Computed values

interstitial B at the C54-TiSi₂(001)/N-terminated TiN(111) coincidence interface, one solute atom per 1.38 nm², matched at 7:19 surface cells, rotated by 4.2°, TiN strained by -3.1% and -3.6%, with a the shortest axis and c the longest by PBEsol (remark: the same calculation in r2SCAN missed its lab check; an idealized interface, with no sites tried inside the TiN; may depend strongly on the coverage; the conductor would break within itself first; the fracture surfaces are metastable) → change in Griffith work of interfacial separation per solute atom (Rice-Wang, negative if embrittling), solute on the TiSi₂ fracture surface -0.08 eV
Ag at the (10-13)[1-210] symmetric tilt grain boundary in hcp Ru, one solute atom per 0.67 nm² by r2SCAN (remark: only its sign was checked against measurements; the host has moments that may be an artifact) → Δ(2γ_int) per solute atom in the Rice-Wang model, solute at its most stable site on either fracture surface (negative = embrittling) -1.65 eV, change in the Griffith work of interfacial separation due to the solute (most stable site on either fracture surface) -0.40 J m⁻²
gold at the coincidence-lattice interface of molybdenum (110) with the nitrogen-terminated (111) face of TiN, one solute atom per 0.98 nm², matched at 14:13 surface cells, rotated by 0.8°, TiN strained by 0.2% and -2.7% by r2SCAN (remark: this method missed its lab check; an idealized interface, with no sites tried inside the TiN; the fracture surfaces are metastable) → change in Griffith work of interfacial separation per solute atom (Rice-Wang, negative if embrittling), solute on the TiN fracture surface 0.97 eV, segregation-induced change in W_sep per unit area (solute staying on the TiN fracture surface) 0.16 J m⁻²
Ni substituting for Al at the Σ3 (112)[1-10] symmetric tilt grain boundary in L12 Al3Sc, one solute atom per 1.64 nm² by PBEsol (remark: not checked against measurements; the cut leaves faces that lie above the crystal's plain ones) → Δ(2γ_int) per solute atom in the Rice-Wang model, solute in the as-cleaved position (negative = embrittling) 0.62 eV
interstitial N at the coincidence interface of C54 TiSi2(001) with Si-terminated 3C-SiC(111), one solute atom per 0.59 nm², matched at 3:7 surface cells, rotated by 10.7°, SiC strained by 1.6% and 1%, with a the shortest axis and c the longest by PBEsol (remark: the same calculation in r2SCAN missed its lab check; an idealized interface, with no sites tried inside the SiC; may depend strongly on the coverage) → change in Griffith work of interfacial separation per solute atom (Rice-Wang, negative if embrittling), solute on the TiSi₂ fracture surface -0.19 eV
Sn solute atom in the [001]-tilt Σ5 (210) symmetric grain boundary of bcc W, one solute atom per 0.90 nm² by r2SCAN (remark: only its sign was checked against measurements) → Δ(2γ_int) per solute atom in the Rice-Wang model, solute at its most stable site on either fracture surface (negative = embrittling) -2.86 eV, change in the Griffith work of interfacial separation due to the solute (most stable site on either fracture surface) -0.51 J m⁻²
gallium solute at the Σ9 (114)[1-10] coincidence-site-lattice symmetric tilt boundary in bcc molybdenum, one solute atom per 0.84 nm² by RPBE (remark: only its sign in r2SCAN was checked against measurements) → Δ(2γ_int) per solute atom in the Rice-Wang model, solute at its most stable site on either fracture surface (negative = embrittling) -1.16 eV
substitutional Ti on Sc sites at the Al₃Sc(111)/O-terminated α-quartz SiO₂(0001) coincidence interface, one solute atom per 0.87 nm², matched at 3:4 surface cells, rotated by 30°, SiO2 strained by 1.7% and 1.7% by r2SCAN (remark: this method missed its lab check; an idealized interface, with no sites tried inside the SiO2; the partner has distorted; a lower structure may exist; the conductor would break within itself first; the fracture surfaces are metastable; the bare oxygen-rich face may have a lower form) → change in Griffith work of interfacial separation per solute atom (Rice-Wang, negative if embrittling), solute on the Al₃Sc fracture surface 0.17 eV, segregation-induced change in W_sep per unit area (solute staying on the Al₃Sc fracture surface) 0.03 J m⁻²
(011) twin boundary in MnP-type NiSi with interstitial O, one solute atom per 0.66 nm² by PBEsol (remark: not checked against measurements) → Δ(2γ_int) per solute atom in the Rice-Wang model, solute at its most stable site on either fracture surface (negative = embrittling) -2.34 eV
Zr on a Hf site at the (-111) twin boundary of monoclinic HfO₂, charge 0, one solute atom per 1.32 nm² by PBEsol (remark: not checked against measurements) → Δ(2γ_int) per solute atom in the Rice-Wang model, solute in the as-cleaved position (negative = embrittling) 0.03 eV
Co-for-Ni substitution at the Σ7 (321)[-111] STGB of CsCl-type NiAl, one solute atom per 0.92 nm² by PBEsol (remark: not checked against measurements) → Δ(2γ_int) per solute atom in the Rice-Wang model, solute at its most stable site on either fracture surface (negative = embrittling) 0.09 eV
hydrogen impurity at the CSL Σ5 (210)[001] symmetric tilt boundary in fcc silver, one solute atom per 0.75 nm² by r2SCAN (remark: only its sign was checked against measurements) → Δ(2γ_int) per solute atom in the Rice-Wang model, solute at its most stable site on either fracture surface (negative = embrittling) -0.41 eV, change in the Griffith work of interfacial separation due to the solute (most stable site on either fracture surface) -0.09 J m⁻²
Ag segregated to the coincidence interface between Mo(110) and N-terminated wurtzite AlN(000-1), one solute atom per 0.84 nm², matched at 6:5 surface cells, rotated by 19.5°, AlN strained by 1.4% and -0.6% by PBEsol (remark: the same calculation in r2SCAN missed its lab check; an idealized interface, with no sites tried inside the AlN; includes a transfer of charge that parted faces wouldn't have) → change in Griffith work of interfacial separation per solute atom (Rice-Wang, negative if embrittling), solute on the AlN fracture surface -0.98 eV
Ni segregated to the coincidence interface between Ru(0001) and TiN(001), one solute atom per 1.01 nm², matched at 16:11 surface cells, rotated by 4.3°, TiN strained by 3.1% and -0.2% by r2SCAN (remark: this method missed its lab check; an idealized interface, with no sites tried inside the TiN) → change in Griffith work of interfacial separation per solute atom (Rice-Wang, negative if embrittling), solute on the TiN fracture surface 2.84 eV, segregation-induced change in W_sep per unit area (solute staying on the TiN fracture surface) 0.45 J m⁻²
Ru segregated to the coincidence interface between Mo(110) and Si-terminated 3C-SiC(111), one solute atom per 0.84 nm², matched at 6:5 surface cells, rotated by 19.5°, SiC strained by 2.3% and 0.2% by RPBE (remark: the same calculation in r2SCAN missed its lab check; an idealized interface, with no sites tried inside the SiC) → change in Griffith work of interfacial separation per solute atom (Rice-Wang, negative if embrittling), solute on the molybdenum fracture surface -0.21 eV
substitutional Ti on Mo sites at the (114)[1-10] symmetric tilt grain boundary of C11b-MoSi₂, one solute atom per 0.81 nm² by PBEsol (remark: not checked against measurements; the fracture surfaces are metastable) → Δ(2γ_int) per solute atom in the Rice-Wang model, solute at its most stable site on either fracture surface (negative = embrittling) -0.39 eV